When the gas-phase dissociative ionization e⁻ + ZrCpMe2 → ZrMe2 + Cp⁺ + 2 e⁻ is calculated with B2GP-PLYP-D3(BJ)//ωB97X-D3(BJ) (remark: not checked against measurements; a ground state's spin is unsure), the 0 K thermochemical threshold energy is 12.92 eV.
When the gas-phase ion-pair formation e⁻ + Me2NNH2 → NMe2⁺ + NH2⁻ + e⁻ (parent molecule: 1,1-dimethylhydrazine) is calculated with CCSD(T)//ωB97X-D3(BJ) (remark: not checked against measurements; a ground state's spin is unsure; the ion is taken intact, though it has a lower isomer), the 0 K thermochemical threshold energy is 10.80 eV.
When e + FeCl(CO)₂ → CO + FeCl(CO)+ + 2e (dissociative ionization, gas phase) is calculated with CCSD(T)//ωB97X-D3(BJ) (remark: not checked against measurements; a ground state's spin is unsure), the 0 K thermochemical threshold energy is 8.82 eV.
When the gas-phase dissociative ionization e⁻ + SnHEt2 → SnHEt + C2H5⁺ + 2 e⁻ is calculated with r2SCAN-D4//ωB97X-D3(BJ) (remark: not checked against measurements), the 0 K thermochemical threshold energy is 9.77 eV.
When electron ionization of gaseous SiH₂(OH)₂ with neutral loss of SiH₂(OH) to leave OH⁺ and 2 free electrons is calculated with ωB97M-V//ωB97X-D3(BJ) (remark: not checked against measurements), the 0 K thermochemical threshold energy is 18.60 eV.
When the gas-phase dissociative ionization e⁻ + Nb(OEt)3 → Nb(OEt)2 + OEt⁺ (rearranged) + 2 e⁻ is calculated with PBE0-D3(BJ)//ωB97X-D3(BJ) (remark: not checked against measurements), the 0 K thermochemical threshold energy is 10.20 eV.
We ran B2GP-PLYP-D3(BJ)//ωB97X-D3(BJ) on the gas-phase dissociative electron attachment e⁻ + InBr2 → InBr⁻ + Br (remark: not checked against measurements) and found that its 0 K thermochemical threshold energy is 0.89 eV.
When the gas-phase dissociative electron attachment e⁻ + AsMe2Ph → AsMePh + CH3⁻ is calculated with r2SCAN-D4//ωB97X-D3(BJ) (remark: not checked against measurements), the 0 K thermochemical threshold energy is 2.51 eV.
When dissociative electron capture by gaseous CFBr to give CBr + F⁻ is calculated with B2GP-PLYP-D3(BJ)//ωB97X-D3(BJ) (remark: not checked against measurements), the 0 K thermochemical threshold energy is 1.53 eV.
We ran CCSD(T)//ωB97X-D3(BJ) on the gas-phase dissociative ionization e⁻ + AlHPh → AlH⁺ + Ph + 2 e⁻ (remark: not checked against measurements) and found that its 0 K thermochemical threshold energy is 10.69 eV.
We ran ωB97M-V//ωB97X-D3(BJ) on the gas-phase dissociative electron attachment e⁻ + WO2(OH)(OtBu) → WO(OH)(OtBu) + O⁻ (remark: not checked against measurements) and found that its 0 K thermochemical threshold energy is 5.33 eV.
We ran CCSD(T)//ωB97X-D3(BJ) on the gas-phase dissociative electron attachment e⁻ + AlMe(CF3) → Al(CF3) + CH3⁻ (remark: not checked against measurements) and found that its 0 K thermochemical threshold energy is 1.72 eV.
When electron ionization of gaseous Ni(CO)₃(N₂) with neutral loss of Ni(CO)₂(N₂) to leave CO⁺ and 2 free electrons is calculated with PBE0-D3(BJ)//ωB97X-D3(BJ) (remark: not checked against measurements), the 0 K thermochemical threshold energy is 15.07 eV.
We ran r2SCAN-D4//ωB97X-D3(BJ) on the gas-phase ion-pair formation e⁻ + Si(OH)3(OMe) → Si(OH)3⁺ + OCH3⁻ + e⁻ (remark: not checked against measurements) and found that its 0 K thermochemical threshold energy is 10.40 eV.
When dissociative electron capture by gaseous LuCl₃ to give LuCl₂ + Cl⁻ is calculated with r2SCAN-D4//ωB97X-D3(BJ) (remark: not checked against measurements), the 0 K thermochemical threshold energy is 1.66 eV.
When dissociative electron attachment to gas-phase Ni(O₂CH)₂ producing Ni(O₂CH)⁻ and O₂CH is calculated with r2SCAN-D4//ωB97X-D3(BJ) (remark: not checked against measurements; a ground state's spin is unsure), the 0 K thermochemical threshold energy is 3.15 eV.